Mn₂Ni₄Zn₃(1 1 0) surface (C2/m, monoclinic), 9.9 Å film / LDA (remark: doubtful: it includes the strain energy of another functional's geometry) / surface energy γ: 2.8 J m-2
ordered Hf₀.₅Zr₀.₂₅Ti₀.₂₅N(112̄0) surface (R3̄m, rhombohedral), 4.7 Å film / HSE06 (remark: doubtful: it includes the strain energy of another functional's geometry) / surface energy γ: 3.0 J m-2
NbPd₂(0 1 0) surface (Immm, orthorhombic), 11.7 Å film / HSE06 (remark: doubtful: it includes the strain energy of another functional's geometry) / surface energy γ: 2.4 J m-2
Mg2TaPt3 (P4/mmm), (101) surface, 11.1 Å film / r²SCAN+SOC / surface energy γ: 1.9 J m-2
CuAlSSe(0 1 0) surface (Cc, monoclinic), 7.6 Å film / PET-OMat-S (machine-learned potential) / surface energy γ: 0.4 J m-2
MgCu₂O₃(0 1 0) surface (Pmmn, orthorhombic), 9.3 Å film / LDA+U (remark: doubtful: it includes the strain energy of another functional's geometry) / surface energy γ: 1.8 J m-2
HfZrCSi(1 1 0) surface (P4/mmm, tetragonal), 12.5 Å film / MS-B86bl (remark: doubtful: it includes the strain energy of another functional's geometry) / surface energy γ: 0.9 J m-2
CaRhN(1 1 0) surface (P4/mmm, tetragonal), 5.0 Å film / HSE06 (remark: doubtful: it includes the strain energy of another functional's geometry) / surface energy γ: 0.7 J m-2
Cu₂FeAlO₄(112̄0) surface (P3̄m1, trigonal), 7.0 Å film / r²SCAN / surface energy γ: 1.2 J m-2
CuCd₂GaS₄(0 1 0) surface (Cm, monoclinic), 9.7 Å film / GGA-PBEsol / surface energy γ: 0.4 J m-2
Hf₃Pt₂NiAl₃(101̄0) surface (P6̄2m, hexagonal), 12.2 Å film / r²SCAN / surface energy γ: 2.2 J m-2
Sc₄InBiN₂(112̄0) surface (P6̄m2, hexagonal), 4.9 Å film / PET-MAD-S 1.6 (machine-learned potential) / surface energy γ: 1.3 J m-2
Li₅NBr₂(0 1 0) surface (Immm, orthorhombic), 12.0 Å film / optB88-vdW (remark: doubtful: it includes the strain energy of another functional's geometry) / surface energy γ: 0.5 J m-2
YbAu₂(1 1 0) surface (I4/mmm, tetragonal), 12.9 Å film / PET-OMat-S (machine-learned potential) / surface energy γ: 0.8 J m-2
TiIn(1 0 0) surface (Pmma, orthorhombic), 9.7 Å film / HSEsol (remark: doubtful: it includes the strain energy of another functional's geometry) / surface energy γ: 1.3 J m-2
ordered Sn₁.₅Ge₂.₅C(0 1 0) surface (Imm2, orthorhombic), 7.7 Å film / rev-vdW-DF2 / surface energy γ: 0.7 J m-2
Nb₈Ge(0 1 0) surface (Fmmm, orthorhombic), 9.7 Å film / r²SCAN+rVV10 / surface energy γ: 3.0 J m-2
KO₃I(1 0 0) surface (P2₁/m, monoclinic), 8.3 Å film / WC (remark: doubtful: it includes the strain energy of another functional's geometry) / surface energy γ: 0.2 J m-2
CaZrV₂O₈(1 0 0) surface (I4̄m2, tetragonal), 10.5 Å film / r²SCAN / surface energy γ: 0.5 J m-2
ordered CaZnSi₀.₅Ge₀.₅(112̄0) surface (P6̄m2, hexagonal), 8.4 Å film / HSE06 (remark: doubtful: it includes the strain energy of another functional's geometry) / surface energy γ: 1.1 J m-2
La2O3 (R-3c), (0001) surface, 7.7 Å film / r²SCAN+D4 / surface energy γ: 1.2 J m-2
Heusler MnFe2Al (Fm-3m), (110) surface, 7.9 Å film / PET-OMat-S (machine-learned potential) (remark: not the ground state) / surface energy γ: 2.4 J m-2
ordered Mg₀.₅Zn₀.₅O(1 0 0) surface (Pmma, orthorhombic), 19.1 Å film / HSE06 / surface energy γ: 0.8 J m-2
CrRh (P4/mmm), (110) surface, 11.1 Å film / GGA-PBEsol (remark: doubtful: the reference from which the result counts may be unsound) / surface energy γ: 2.9 J m-2
AgIn₄(1 1 0) surface (I4/m, tetragonal), 14.6 Å film / r²SCAN (remark: doubtful: the cells may differ in a second way, such as a distortion that only some of them made, so their differences needn't come from the stated change) / surface energy γ: 0.4 J m-2
Hf₆CN₂(112̄0) surface (P3̄1m, trigonal), 11.1 Å film / r²SCAN / surface energy γ: 2.7 J m-2
Ga₂AlN₂P(1 0 0) surface (Imm2, orthorhombic), 8.5 Å film / r²SCAN / surface energy γ: 1.1 J m-2
HfPtPdCu (I-4m2), (100) surface, 7.9 Å film / PET-MAD-S 1.6 (machine-learned potential) / surface energy γ: 2.2 J m-2
MgLa₃Al(0 0 1) surface (Cmcm, orthorhombic), 10.9 Å film / HSE06 (remark: doubtful: it includes the strain energy of another functional's geometry) / surface energy γ: 0.8 J m-2
Hf₂ZrC₂N(112̄0) surface (P3m1, trigonal), 4.9 Å film / HSE06 (remark: doubtful: it includes the strain energy of another functional's geometry) / surface energy γ: 3.8 J m-2
MgHg2ZnS4 (R3m), (11-20) surface, 6.0 Å film / AM05 (remark: doubtful: it includes the strain energy of another functional's geometry) / surface energy γ: 0.4 J m-2
CuAl₃(112̄0) surface (R3̄m, rhombohedral), 7.0 Å film / LDA (remark: doubtful: it includes the strain energy of another functional's geometry) / surface energy γ: 1.3 J m-2